DFT results

Al_4 cluster on the clean W-terminated WC(0001) surface, unreacted with the surface
functional: PBEsol
remark: the same calculation in r2SCAN+rVV10 missed its lab check; a larger cell may hold a lower, longer shape
energy of the heaped or upright form less the flat-lying form: 1.66 eV

SiOₓ glass (x = 1.5, simulated as Si₄₄O₆₆), reaction Si-Si + H2O → Si-OH + H-Si of one molecule with one Si-Si bond, for one 2.33 Å bond taken as typical, between an attacked Si with 3 O and 1 Si nearest neighbours and a leaving Si with 1 O and 3 Si at 104°, 108° and 114° to the bond
functional: r2SCAN+rVV10
remark: the glass is a bond-switching model
zero-point correction to the energy of the molecule beside the bond before it reacts (relative to the free gas and the empty glass): 0.10 eV
zero-point correction to the reaction energy (from the free gas and the empty glass): 0.05 eV

N + Na system (two neutral atoms in free space), lowest-energy electronic solution found
functional: scalar-relativistic r2SCAN
highest occupied orbital energy (0.3 Å apart): -5.54 eV
highest occupied orbital energy (0.35 Å apart): -5.30 eV
highest occupied orbital energy (0.4 Å apart): -4.90 eV
highest occupied orbital energy (0.45 Å apart): -4.03 eV
highest occupied orbital energy (0.5 Å apart): -3.99 eV
highest occupied orbital energy (0.6 Å apart): -4.07 eV

the reaction AlH2* → AlH* + H* on Al/Ni-terminated NiAl(110)
functional: r2SCAN+rVV10//rev-vdW-DF2
remark: the same calculation in rev-vdW-DF2 missed its lab check
activation barrier from the adsorbed reactant: 0.09 eV

β-Si₃N₄(0001) with surface densities of 6.0 NH₂/nm² and 6.0 NH/nm², etch step (*N)2Si(OH)2 + H2O(g) → (*N)Si(OH)3 + *NH (H2O breaking the Si-N back bond; once the site has reacted with 1 H2O; the site also has a dative bond to *NH2), 1.50 nm^2 surface supercell
functional: rev-vdW-DF2//r2SCAN+rVV10
remark: r2SCAN+rVV10 missed its lab check on barriers; a higher saddle may lie on the way; a lower path may exist
activation barrier (from the adsorbed state): 1.18 eV
transition-state energy (relative to the separated reactants): 0.62 eV

isolated Bi atom on substrate-free 1T-ZrS₂ single layer with a cross-layer S vacancy pair on nearest-neighbour top and bottom sites, in its adsorbed configuration
functional: r2SCAN+rVV10
remark: this method missed its lab check
distance from the sheet's mid-plane: 2.04 Å

process PtF(g) + e⁻ → Pt(g) + F⁺(g) + 2e⁻
functional: CCSD(T)//ωB97X-D3(BJ)
remark: not checked against measurements; a ground state's spin is unsure
thermochemical threshold energy at 0 K: 20.78 eV

bare W(110), surface W atom (bonded to 10 W, and to 2 C of the adsorbate; 0.2 Å above the adsorbate-free surface's top heavy atom) beside reacted tricarbonyl(2,3-dimethylbutadiene)ruthenium (split into C8H10O2Ru (on W) and CO (on W)), coverage 0.88 per nm²
functional: r2SCAN ΔSCF on r2SCAN+rVV10 geometries
remark: its lab check passed, but had no case like this; other products may be lower
core-level W 4f7/2 binding energy (from the Fermi level, calibrated to one measured line): 31.22 eV
core-level W 4f7/2 binding-energy shift (relative to the substrate's own line): -0.17 eV
initial-state part of the W 4f7/2 shift (relative to the substrate's own line): -0.15 eV
final-state (screening) part of the W 4f7/2 shift (relative to the substrate's own line): -0.02 eV

corundum (alumina), Ptᵢ
functional: HSE06
remark: this charge state isn't settled
distance from the Pt atom to its nearest neighbour, O (charge +4): 1.96 Å
distance from the Pt atom to its nearest neighbour, O (charge +3): 1.99 Å
distance from the Pt atom to its nearest neighbour, O (charge +2): 1.99 Å
distance from the Pt atom to its nearest neighbour, O (charge +1): 2.02 Å
distance from the Pt atom to its nearest neighbour, O (charge 0): 1.95 Å
distance from the Pt atom to its nearest neighbour, Al (charge -2): 2.23 Å

bare C54-TiSi2(001), reaction Ru(chd)(CO)3 → Ru(CO)3* + chd* (with further changes of bonds; Ru(chd)(CO)3 = tricarbonyl(1,3-cyclohexadiene)ruthenium), 1.57 nm² cell
functional: RPBE//r2SCAN+rVV10
remark: r2SCAN+rVV10 missed its lab check on barriers; a lower path may exist; other bonds change too; the slab has a lower form
transition-state energy (relative to the separated reactants): -0.20 eV

gas-phase reaction SbCl3(SMe2) → SbCl3 + Me2S
functional: PBE0-D3(BJ)
remark: not checked against measurements
bond dissociation enthalpy at 298 K: 44.3 kJ/mol
reaction entropy at 298 K and 1 bar: 144 J/(mol K)

a-InGaZnO (In:Ga:Zn = 2:1:1), O atom (bonded to 3 In; 2.65 Å from the defect) at interstitial H (charge -1; as a hydroxyl; nearest metals Ga at 2.3 Å, Zn at 2.5 Å, In at 2.7 Å, In at 2.8 Å and Zn at 2.8 Å)
functional: r2SCAN
remark: not checked against measurements; a learned potential made the glass; it may ionize in a larger cell; metals trap two of the electrons, and in HSE06 such forms are almost never as stable as charge +1; includes a lasting rearrangement of the glass; without the cell's charged background, about 0.2 eV higher per unit of positive charge; with the core hole its sign may differ
initial-state O 1s binding-energy shift (relative to its element's mean in the defect-free film): -0.31 eV
initial-state O 1s binding-energy shift (relative to the same atom without the defect): 0.15 eV

monoclinic (P21/c) Hf0.5Zr0.5O2 with W on 6.25% of the cation sites and compensating vacancies on 3.12% of the cation sites, stress-free, one quasi-random Zr15Hf14W2O64 cell
functional: PBEsol
remark: not checked against measurements
energy relative to the polar Pca21 phase: -48.4 meV per formula unit

the gas-phase dissociation AlF3(SMe2)⁺ (in loosely held pieces) → AlF2(SMe2) + F⁺
functional: ωB97M-V//ωB97X-D3(BJ)
remark: not checked against measurements
dissociation energy at 0 K: 14.96 eV

amorphous In-Ga-Zn oxide (In:Ga:Zn = 4:2:3), O atom (neighbours Ga at 1.90 Å (which has 3 O), In at 2.07 Å (5 O), In at 2.33 Å (6 O), In at 2.40 Å (5 O); 2.42 Å from the defect) at an O vacancy (charge 0; the missing O was bonded to 2 In and 1 Ga; nearest metals Ga at 1.6 Å, In at 1.8 Å, In at 1.9 Å, In at 3.1 Å and Ga at 3.3 Å)
functional: r2SCAN ΔSCF
remark: not checked against measurements; a learned potential made the glass
core-level O 1s binding-energy shift (relative to its element's mean in the defect-free film): 0.31 eV

fragmentation of surface-bound MoO(OH)Cl₂ into surface-bound MoOCl₂ and OH on the silicon-terminated (10-11) face of MoSi₂ in its hexagonal form
functional: rev-vdW-DF2
Mo-O distance in the transition state (breaking bond): 2.93 Å
magnitude of the transition state's imaginary frequency (rigid slab): 55 cm-1
net Bader charge on the adsorbate in the transition state: -2.05 e
zero-point correction to the forward barrier: -0.02 eV